DFT results

Crystal, Space group, System, Theory, Remark, Result
Ni5GeAs2, -, "(001) slab, film thickness ~11 Å, plane indexed on the ordered lattice, Bi replacing the outermost As atoms", HSE12s+SOC, -, "near-Fermi-level density of states (DOS, window half-width ≈ 0.2 eV) 0.314 states/eV per atom"
Zr2Ti2CN3, R3m, -, r²SCAN, -, "near-Fermi-level density of states (DOS, window half-width ≈ 0.2 eV) 0.330 states/eV per atom"
Zr2TiCu intermetallic, P4/mmm, "(110)-oriented surface, thickness t = 10.8 Å", PBEsol+SOC, doubtful, "near-Fermi-level density of states (DOS, window half-width ≈ 0.2 eV) 1.353 states/eV per atom"
HfPd5In4, P4/mmm, "(101) surface, 9.7 Å film", r²SCAN, -, "near-Fermi-level density of states (DOS, window half-width ≈ 0.2 eV) 0.495 states/eV per atom"
yttrium iron germanide (YFe2Ge2), I4/mmm, "(100)-oriented surface, thickness t = 5.9 Å", r²SCAN, -, "near-Fermi-level density of states (DOS, window half-width ≈ 0.2 eV) 0.515 states/eV per atom; near-EF spin polarization 17.64 %; max. atomic spin moment ms 2.401 Bohr magnetons"
Sc5SiTe4 (100), I4/m, thickness t = 4.5 Å, PBEsol, -, "near-Fermi-level density of states (DOS, window half-width ≈ 0.2 eV) 0.800 states/eV per atom"
Fe2Co3 intermetallic, -, "(0001) slab, ≈10-Å-thick layer, film plane {111} in the underlying cubic frame, outermost Fe exchanged for Ni", r²SCAN, -, "near-Fermi-level density of states (DOS, window half-width ≈ 0.2 eV) 0.927 states/eV per atom; near-EF spin polarization -69.93 %; max. atomic spin moment ms 1.894 Bohr magnetons"
BaAuIn2Ge, I4mm, -, HSE06, -, "near-Fermi-level density of states (DOS, window half-width ≈ 0.2 eV) 0.256 states/eV per atom"
CrPt5 intermetallic, P4/mmm, "(101)-oriented surface, thickness t = 10.6 Å", HSE06, -, "near-Fermi-level density of states (DOS, window half-width ≈ 0.2 eV) 0.597 states/eV per atom; near-EF spin polarization 33.93 %; max. atomic spin moment ms 3.550 Bohr magnetons"
Ti2RuAu, P4/mmm, "(110) surface, 4.3 Å film", BEEF-vdW, -, "near-Fermi-level density of states (DOS, window half-width ≈ 0.2 eV) 1.194 states/eV per atom"
hafnium cobalt germanide (Hf3CoGe2), Pnma, "(100)-oriented surface, thickness t = 10.5 Å", HSE06, -, "near-Fermi-level density of states (DOS, window half-width ≈ 0.2 eV) 0.494 states/eV per atom"
IrAg2CuAl4 intermetallic, P3m1, "(11-20)-oriented surface, thickness t = 10.5 Å", LDA, "doubtful: the cells may differ in a second way, such as a distortion that only some of them made, so their differences needn't come from the stated change", "near-Fermi-level density of states (DOS, window half-width ≈ 0.2 eV) 0.349 states/eV per atom"
RuNi2Cu intermetallic, R3m, "(11-20)-oriented surface, thickness t = 7.7 Å", r2SCAN+rVV10, -, "near-Fermi-level density of states (DOS, window half-width ≈ 0.2 eV) 0.899 states/eV per atom; near-EF spin polarization -28.13 %; max. atomic spin moment ms 1.515 Bohr magnetons"
BaAu2GaAl intermetallic, P4/nmm, -, optB86b-vdW, -, "near-Fermi-level density of states (DOS, window half-width ≈ 0.2 eV) 0.588 states/eV per atom"
NiAgAl3 intermetallic, R3m, -, LDA, -, "near-Fermi-level density of states (DOS, window half-width ≈ 0.2 eV) 0.453 states/eV per atom"
PtCu intermetallic, I4_1/amd, "(001)-oriented surface, thickness t = 15.2 Å", r2SCAN+SOC, -, "near-Fermi-level density of states (DOS, window half-width ≈ 0.2 eV) 0.890 states/eV per atom"
Ta6VFe intermetallic, I4/mmm, "(100)-oriented surface, thickness t = 11.2 Å", HSE06, -, "near-Fermi-level density of states (DOS, window half-width ≈ 0.2 eV) 0.711 states/eV per atom"
indium nickel antimonide (InNiSb), F-43m, "(110)-oriented surface, thickness t = 4.4 Å", LDA, -, "near-Fermi-level density of states (DOS, window half-width ≈ 0.2 eV) 0.605 states/eV per atom"
LaPd2Ga intermetallic, R-3m, "(11-20)-oriented surface, thickness t = 13.1 Å", rev-vdW-DF2, -, "near-Fermi-level density of states (DOS, window half-width ≈ 0.2 eV) 0.582 states/eV per atom"
Ti4WRu3 intermetallic, P4/mmm, "(110)-oriented surface, thickness t = 10.8 Å", SG4, -, "near-Fermi-level density of states (DOS, window half-width ≈ 0.2 eV) 0.899 states/eV per atom"
Rb2TcBr2I4 (001), C2/m, thickness t = 18.9 Å, r²SCAN, -, "near-Fermi-level density of states (DOS, window half-width ≈ 0.2 eV) 1.372 states/eV per atom"
CrRh2 intermetallic, I4/mmm, "(110)-oriented surface, thickness t = 9.4 Å", r²SCAN, -, "near-Fermi-level density of states (DOS, window half-width ≈ 0.2 eV) 1.092 states/eV per atom"
CaAuZn3 intermetallic, -, "(100) slab, thickness ≈ 8 Å, Ag substituted for the outermost Au", HSE06, -, "near-Fermi-level density of states (DOS, window half-width ≈ 0.2 eV) 0.362 states/eV per atom"
Ta2MnRu intermetallic, P4/mmm, -, PBEsol, -, "near-Fermi-level density of states (DOS, window half-width ≈ 0.2 eV) 0.896 states/eV per atom; Fermi-surface average of vF 2.950 10⁵ m/s; max. atomic spin moment ms 0.048 Bohr magnetons"
cherepanovite (RhAs), -, "(100)-oriented surface, thickness t = 11.2 Å", LDA, -, "near-Fermi-level density of states (DOS, window half-width ≈ 0.2 eV) 0.655 states/eV per atom"
V2WRh intermetallic, P4/mmm, "(110)-oriented surface, thickness t = 8.6 Å", r²SCAN, -, "near-Fermi-level density of states (DOS, window half-width ≈ 0.2 eV) 0.933 states/eV per atom"
BaPtGa intermetallic, P2_13, "(001)-oriented surface, thickness t = 10.2 Å", TM, -, "near-Fermi-level density of states (DOS, window half-width ≈ 0.2 eV) 0.493 states/eV per atom"
BaAuNiSn2 intermetallic, P4/nmm, "(100)-oriented surface, thickness t = 9.4 Å", HSE06, doubtful, "near-Fermi-level density of states (DOS, window half-width ≈ 0.2 eV) 0.583 states/eV per atom"
MoFe2Pt3 intermetallic, P4/mmm, "(110)-oriented surface, thickness t = 3.8 Å", PBEsol, doubtful, "near-Fermi-level density of states (DOS, window half-width ≈ 0.2 eV) 1.015 states/eV per atom"
Ti2Fe, I4/mmm, "(110) surface, 6.3 Å film", LDA, -, "near-Fermi-level density of states (DOS, window half-width ≈ 0.2 eV) 0.956 states/eV per atom"
SrRh2SiAs (100), I4mm, thickness t = 4.1 Å, HSE06, doubtful, "near-Fermi-level density of states (DOS, window half-width ≈ 0.2 eV) 0.385 states/eV per atom"
Zr3Fe2Au, -, "(101) film, about 9 Å thick (on the ordered crystal's own axes), with Ru for the outermost Fe", r²SCAN, -, "near-Fermi-level density of states (DOS, window half-width ≈ 0.2 eV) 0.659 states/eV per atom; near-EF spin polarization 9.60 %; max. atomic spin moment ms 2.299 Bohr magnetons"